{"formula": "Sr2ZrTiO6", "sg": "#38", "case": "under 4 GPa", "xc": "rigid-ion Morse (force field)", "remark": "doubtful", "V/N [A^3/atom]": 13.0}
{"formula": "KRbCu2O3", "sg": "#166", "xc": "LDA", "electronic DOS in a window of about ±0.2 eV centered on the Fermi energy [states/eV per atom]": 0.497}
{"formula": "K5Cl3Br2", "sg": "#71", "xc": "HSE06@PBE", "calculated bandgap energy [eV]": 5.82}
{"formula": "TaSiC2", "sg": "#156", "case": "-1% equibiaxial strain in (0001)", "xc": "PBE", "a [Å]": 3.189, "c [Å]": 16.66, "mass per unit volume [g cm⁻³]": 7.912, "mean nearest-neighbour distance [Å]": 1.964, "distance from tantalum to the closest atom in its first coordination shell [Å]": 2.042, "longest Ta bond length in the first coordination shell [Å]": 2.170}
{"formula": "Zn2PtGa", "sg": "#216", "xc": "vdW-DF-cx", "electronic DOS in a window of about ±0.2 eV centered on the Fermi energy [states/eV per atom]": 0.317, "average electron speed at the Fermi level [10⁵ m/s]": 8.280}
{"formula": "VNb3N4", "sg": "R-3m", "case": "at 8 GPa", "xc": "r2SCAN", "electronic DOS in a window of about ±0.2 eV centered on the Fermi energy [states/eV per atom]": 0.572}
{"formula": "InAlP2", "sg": "#156", "xc": "GW (G₀W₀@LDA)", "calculated direct band gap [eV]": 2.333, "lab value": "Al0.5In0.5P (alloy, F-43m): smallest direct gap 2.61 eV (film, 6e+17 carriers per cm³, p-type cladding layer in laser structure, photoreflectance)"}
{"formula": "KCs3BrICl2", "sg": "#123", "xc": "PBEsol", "V/N [A^3/atom]": 44.7}
{"formula": "FePtNi2", "sg": "R-3m", "case": "-0.5% uniaxial strain along [0001]", "xc": "PBEsol", "electronic DOS in a window of about ±0.2 eV centered on the Fermi energy [states/eV per atom]": 1.052, "average electron speed at the Fermi level [10⁵ m/s]": 3.225, "electron spin polarization in an energy window around EF [%]": -63.33, "max. atomic spin moment ms [μ_B]": 2.665, "total energy per atom referenced to zero strain [meV per atom]": 0.319, "uniaxial stress (+ tensile, − compressive) [GPa]": -1.563}
{"formula": "BiSi2TaO8", "sg": "#119", "xc": "PBE", "V/N [A^3/atom]": 11.8}
{"formula": "AuNiSn2", "sg": "#187", "case": "-2.4% equibiaxial strain in (0001)", "xc": "MACE-MPA-0 (machine-learned potential)", "V/N [A^3/atom]": 20.1}
{"formula": "NaLiP2Se4", "sg": "#8", "xc": "PBEsol", "remark": "doubtful: the gap is so narrow that the bands may be inverted", "hole eff. mass (directional harmonic avg.) [m_0]": 0.103}
{"formula": "Hf2ZrCrN4", "sg": "Pmm2", "xc": "MACE-MPA-0 (machine-learned potential)", "V/N [A^3/atom]": 11.2}
{"formula": "CaRuO3", "sg": "#140", "xc": "SevenNet-l3i5 (machine-learned potential)", "ΔHf [eV/atom]": -1.76}
{"formula": "La2RuAlO6", "sg": "#87", "xc": "AM05", "electronic DOS in a window of about ±0.2 eV centered on the Fermi energy [states/eV per atom]": 0.457, "electron spin polarization in an energy window around EF [%]": -82.31, "max. atomic spin moment ms [μ_B]": 0.696}
{"formula": "WSe2", "case": "sheet, +3% uniaxial strain in its plane, at right angles to a shortest lattice vector", "xc": "PBEsol", "E_vac − EF [eV]": 4.95}